{"compound": "Co3Si", "space_group": "#59", "method": "r²SCAN", "absorptive part of the interband relative permittivity at 0.5 eV": 63, "absorptive part of the interband relative permittivity at 0.75 eV": 51, "absorptive part of the interband relative permittivity at 1 eV": 41, "absorptive part of the interband relative permittivity at 1.25 eV": 36, "absorptive part of the interband relative permittivity at 1.5 eV": 33, "absorptive part of the interband relative permittivity at 2 eV": 23}
{"compound": "Cu4Ag2Au5", "space_group": "C2/m", "method": "r²SCAN", "absorptive part of the interband relative permittivity at 0.5 eV": 79, "absorptive part of the interband relative permittivity at 0.75 eV": 24, "absorptive part of the interband relative permittivity at 1 eV": 9.1, "absorptive part of the interband relative permittivity at 1.25 eV": 4.4, "absorptive part of the interband relative permittivity at 1.5 eV": 2.6, "absorptive part of the interband relative permittivity at 2 eV": 5.3}
{"compound": "Zr6CoPd", "space_group": "I4/mmm", "method": "r²SCAN", "absorptive part of the interband relative permittivity at 0.5 eV": 91, "absorptive part of the interband relative permittivity at 0.75 eV": 67, "absorptive part of the interband relative permittivity at 1 eV": 44, "absorptive part of the interband relative permittivity at 1.25 eV": 37, "absorptive part of the interband relative permittivity at 1.5 eV": 36, "absorptive part of the interband relative permittivity at 2 eV": 22}
{"compound": "La2Mg3Cu2Al", "space_group": "#8", "method": "r²SCAN", "absorptive part of the interband relative permittivity at 0.5 eV": 60, "absorptive part of the interband relative permittivity at 0.75 eV": 43, "absorptive part of the interband relative permittivity at 1 eV": 39, "absorptive part of the interband relative permittivity at 1.25 eV": 34, "absorptive part of the interband relative permittivity at 1.5 eV": 32, "absorptive part of the interband relative permittivity at 2 eV": 25}
{"compound": "Pt9CuSn2", "space_group": "P4/mmm", "method": "r²SCAN", "absorptive part of the interband relative permittivity at 0.5 eV": 59, "absorptive part of the interband relative permittivity at 0.75 eV": 38, "absorptive part of the interband relative permittivity at 1 eV": 29, "absorptive part of the interband relative permittivity at 1.25 eV": 30, "absorptive part of the interband relative permittivity at 1.5 eV": 42, "absorptive part of the interband relative permittivity at 2 eV": 36}
{"compound": "Pt2Ga", "space_group": "#194", "method": "r²SCAN", "absorptive part of the interband relative permittivity at 3 eV": 10, "absorptive part of the interband relative permittivity at 5 eV": 7.5}
{"compound": "Y6InSe3S2", "space_group": "C2/m", "method": "r²SCAN", "absorptive part of the interband relative permittivity at 3 eV": 5.2, "absorptive part of the interband relative permittivity at 5 eV": 6.0}
{"compound": "YMgSc4Se8", "space_group": "#160", "method": "r2SCAN+rVV10", "absorptive part of the interband relative permittivity at 0.5 eV": 2.5, "absorptive part of the interband relative permittivity at 0.75 eV": 2.3, "absorptive part of the interband relative permittivity at 1 eV": 0.76, "absorptive part of the interband relative permittivity at 1.25 eV": 0.67, "absorptive part of the interband relative permittivity at 1.5 eV": 0.36, "absorptive part of the interband relative permittivity at 2 eV": 0.15}
{"compound": "ordered In0.5Ga0.5", "space_group": "#47", "method": "r²SCAN", "absorptive part of the interband relative permittivity at 0.5 eV": 96, "absorptive part of the interband relative permittivity at 0.75 eV": 48, "absorptive part of the interband relative permittivity at 1 eV": 44, "absorptive part of the interband relative permittivity at 1.25 eV": 36, "absorptive part of the interband relative permittivity at 1.5 eV": 36, "absorptive part of the interband relative permittivity at 2 eV": 17}
{"compound": "LaScMgGe2", "space_group": "I-4m2", "method": "r²SCAN", "absorptive part of the interband relative permittivity at 0.5 eV": 49, "absorptive part of the interband relative permittivity at 0.75 eV": 40, "absorptive part of the interband relative permittivity at 1 eV": 19, "absorptive part of the interband relative permittivity at 1.25 eV": 17, "absorptive part of the interband relative permittivity at 1.5 eV": 15, "absorptive part of the interband relative permittivity at 2 eV": 16}
{"compound": "PrCuCd", "space_group": "P-62m", "method": "r²SCAN", "absorptive part of the interband relative permittivity at 0.5 eV": 89, "absorptive part of the interband relative permittivity at 0.75 eV": 50, "absorptive part of the interband relative permittivity at 1 eV": 35, "absorptive part of the interband relative permittivity at 1.25 eV": 18, "absorptive part of the interband relative permittivity at 1.5 eV": 17, "absorptive part of the interband relative permittivity at 2 eV": 19}
{"compound": "La3CuGa10", "space_group": "#47", "method": "r²SCAN", "absorptive part of the interband relative permittivity at 3 eV": 18, "absorptive part of the interband relative permittivity at 5 eV": 8.2}
{"compound": "Ta2CoRh", "space_group": "#123", "method": "r²SCAN", "absorptive part of the interband relative permittivity at 0.5 eV": 63, "absorptive part of the interband relative permittivity at 0.75 eV": 44, "absorptive part of the interband relative permittivity at 1 eV": 37, "absorptive part of the interband relative permittivity at 1.25 eV": 33, "absorptive part of the interband relative permittivity at 1.5 eV": 27, "absorptive part of the interband relative permittivity at 2 eV": 22}
{"compound": "LaIrPdSi2", "space_group": "I-4m2", "method": "r²SCAN", "absorptive part of the interband relative permittivity at 3 eV": 8.3, "absorptive part of the interband relative permittivity at 5 eV": 8.4}
{"compound": "Ca2AgGa7", "space_group": "#99", "method": "r²SCAN", "absorptive part of the interband relative permittivity at 3 eV": 20, "absorptive part of the interband relative permittivity at 5 eV": 5.4}
{"compound": "Ta2VMo6", "space_group": "C2/m", "method": "r²SCAN", "absorptive part of the interband relative permittivity at 0.5 eV": 84, "absorptive part of the interband relative permittivity at 0.75 eV": 59, "absorptive part of the interband relative permittivity at 1 eV": 44, "absorptive part of the interband relative permittivity at 1.25 eV": 38, "absorptive part of the interband relative permittivity at 1.5 eV": 33, "absorptive part of the interband relative permittivity at 2 eV": 28}
{"compound": "Cu2ZnAl", "space_group": "P4/mmm", "method": "r²SCAN", "absorptive part of the interband relative permittivity at 3 eV": 17, "absorptive part of the interband relative permittivity at 5 eV": 5.2}
{"compound": "La2PdZn3Ga4", "space_group": "#115", "method": "r²SCAN", "absorptive part of the interband relative permittivity at 3 eV": 11, "absorptive part of the interband relative permittivity at 5 eV": 8.7}
{"compound": "Pd12Cu3In", "space_group": "#123", "method": "r²SCAN", "absorptive part of the interband relative permittivity at 0.5 eV": 79, "absorptive part of the interband relative permittivity at 0.75 eV": 44, "absorptive part of the interband relative permittivity at 1 eV": 33, "absorptive part of the interband relative permittivity at 1.25 eV": 27, "absorptive part of the interband relative permittivity at 1.5 eV": 24, "absorptive part of the interband relative permittivity at 2 eV": 17}
{"compound": "MgAgInGa", "space_group": "R3m", "method": "r²SCAN", "absorptive part of the interband relative permittivity at 3 eV": 17, "absorptive part of the interband relative permittivity at 5 eV": 2.3}
{"compound": "AlHf4N2S", "space_group": "P-6m2", "method": "r²SCAN", "absorptive part of the interband relative permittivity at 3 eV": 14, "absorptive part of the interband relative permittivity at 5 eV": 6.7}
{"compound": "BaCa2LaCu", "space_group": "#123", "method": "r²SCAN", "absorptive part of the interband relative permittivity at 0.5 eV": 46, "absorptive part of the interband relative permittivity at 0.75 eV": 35, "absorptive part of the interband relative permittivity at 1 eV": 30, "absorptive part of the interband relative permittivity at 1.25 eV": 25, "absorptive part of the interband relative permittivity at 1.5 eV": 18, "absorptive part of the interband relative permittivity at 2 eV": 11}
{"compound": "Zr3Pt3ZnIn2", "space_group": "#38", "method": "r²SCAN", "absorptive part of the interband relative permittivity at 3 eV": 15, "absorptive part of the interband relative permittivity at 5 eV": 12}
{"compound": "Ir2CuInB", "space_group": "#123", "method": "r²SCAN", "absorptive part of the interband relative permittivity at 0.5 eV": 3.3, "absorptive part of the interband relative permittivity at 0.75 eV": 2.0, "absorptive part of the interband relative permittivity at 1 eV": 4.6, "absorptive part of the interband relative permittivity at 1.25 eV": 11, "absorptive part of the interband relative permittivity at 1.5 eV": 14, "absorptive part of the interband relative permittivity at 2 eV": 15}
{"compound": "Mg2IrSi2", "space_group": "#12", "method": "r²SCAN", "absorptive part of the interband relative permittivity at 3 eV": 16, "absorptive part of the interband relative permittivity at 5 eV": 8.0}
{"compound": "Ba2PtSi3", "space_group": "#69", "method": "r²SCAN", "absorptive part of the interband relative permittivity at 0.5 eV": 43, "absorptive part of the interband relative permittivity at 0.75 eV": 36, "absorptive part of the interband relative permittivity at 1 eV": 21, "absorptive part of the interband relative permittivity at 1.25 eV": 17, "absorptive part of the interband relative permittivity at 1.5 eV": 11, "absorptive part of the interband relative permittivity at 2 eV": 6.2}
{"compound": "ScMgAuSn", "space_group": "#47", "method": "r²SCAN", "absorptive part of the interband relative permittivity at 3 eV": 13, "absorptive part of the interband relative permittivity at 5 eV": 7.6}
{"compound": "Tb3CuAl3Ge2", "space_group": "#189", "method": "r²SCAN", "absorptive part of the interband relative permittivity at 0.5 eV": 32, "absorptive part of the interband relative permittivity at 0.75 eV": 15, "absorptive part of the interband relative permittivity at 1 eV": 16, "absorptive part of the interband relative permittivity at 1.25 eV": 21, "absorptive part of the interband relative permittivity at 1.5 eV": 35, "absorptive part of the interband relative permittivity at 2 eV": 25}
{"compound": "ZrPt12In3", "space_group": "P4/mmm", "method": "r²SCAN", "absorptive part of the interband relative permittivity at 3 eV": 18, "absorptive part of the interband relative permittivity at 5 eV": 7.6}
{"compound": "Fe3Al4", "space_group": "#139", "method": "r²SCAN", "absorptive part of the interband relative permittivity at 3 eV": 19, "absorptive part of the interband relative permittivity at 5 eV": 13}
{"compound": "Ru2VGe", "space_group": "Fm-3m", "method": "r²SCAN", "absorptive part of the interband relative permittivity at 0.5 eV": 14, "absorptive part of the interband relative permittivity at 0.75 eV": 11, "absorptive part of the interband relative permittivity at 1 eV": 9.4, "absorptive part of the interband relative permittivity at 1.25 eV": 9.8, "absorptive part of the interband relative permittivity at 1.5 eV": 14, "absorptive part of the interband relative permittivity at 2 eV": 26}
{"compound": "ScZrIrPt", "space_group": "#216", "method": "r²SCAN", "absorptive part of the interband relative permittivity at 3 eV": 7.1, "absorptive part of the interband relative permittivity at 5 eV": 13}